Computed values

compound; space group; case; lab value; theory; remark; result
Si5C3Ge2; I-4m2; -1.6% biaxial strain in the (001) plane; -; GFN1-xTB (tight binding); -; "average DOS within approximately ±0.2 eV of the Fermi level 0.067 states/eV per atom; average in-plane stress (tensile positive) -3.881 GPa"
delta-titanium nitride; -; -; -; WC; -; "average DOS within approximately ±0.2 eV of the Fermi level 0.403 states/eV per atom; mean Fermi speed 7.319 10⁵ m/s"
Ba2BiTaO6; P4/mmm; -; -; DFT (PBEsol); -; average DOS within approximately ±0.2 eV of the Fermi level 0.097 states/eV per atom
bcc titanium; -; 20 GPa; -; DFT (PBEsol); -; "average DOS within approximately ±0.2 eV of the Fermi level 1.718 states/eV per atom; mean Fermi speed 3.696 10⁵ m/s"
AuNdOS; P4/nmm; -; -; DFT (PBEsol); -; "average DOS within approximately ±0.2 eV of the Fermi level 1.553 states/eV per atom; spin polarization ratio near the Fermi energy 98.56 %; highest spin moment of any atom 2.848 μ_B"
VTi₃Si₄; Pm; 20 GPa; -; DFT (PBE); -; average DOS within approximately ±0.2 eV of the Fermi level 0.487 states/eV per atom
CrB-type calcium monosilicide; -; -; melting point 1324 °C; DFT (PBEsol); -; "average DOS within approximately ±0.2 eV of the Fermi level 0.464 states/eV per atom; Tm 1504 K"
PdPtSi; Pm; -; -; AM05; -; average DOS within approximately ±0.2 eV of the Fermi level 0.196 states/eV per atom
Ga₂NP; R3̄m; -; -; rev-vdW-DF2; -; "average DOS within approximately ±0.2 eV of the Fermi level 0.289 states/eV per atom; mean Fermi speed 8.443 10⁵ m/s"
Nb₂Hf₃N₅; R3̄m; 3 GPa; -; DFT-LDA; -; average DOS within approximately ±0.2 eV of the Fermi level 0.314 states/eV per atom
GdCo3B2; P6/mmm; -1.5% uniaxial strain along [0001]; -; LDA (VWN); -; "average DOS within approximately ±0.2 eV of the Fermi level 0.552 states/eV per atom; spin polarization ratio near the Fermi energy -2.70 %; highest spin moment of any atom 6.898 μ_B"
Mo₂HfN₃; P3̄m1; -; -; r2SCAN+rVV10; -; average DOS within approximately ±0.2 eV of the Fermi level 0.468 states/eV per atom
SnNbSe₂Te₂; P2/m; -; -; DFT (PBE); -; average DOS within approximately ±0.2 eV of the Fermi level 0.400 states/eV per atom
W₄NbC₅; P6̄m2; -; -; DFT (PBE); -; average DOS within approximately ±0.2 eV of the Fermi level 0.261 states/eV per atom
In₂NAs; P3m1; -; -; DFT (PBE); -; average DOS within approximately ±0.2 eV of the Fermi level 0.130 states/eV per atom
Na3N; P6/mmm; +3.38% shear strain between [0001] and [1-100]; -; r2SCAN meta-GGA; doubtful; average DOS within approximately ±0.2 eV of the Fermi level 0.071 states/eV per atom